Computed values

At the r²SCAN+SOC level, a (11-20)-oriented surface of CuInSn (#166) (film thickness 6.7 Å) shows a theoretical E_gap of 0.00 eV.
At the rev-vdW-DF2 level, a (10-11)-oriented surface of RuNi2Cu2 (#166) (film thickness 6.6 Å) shows an E_vac − EF of 4.89 eV.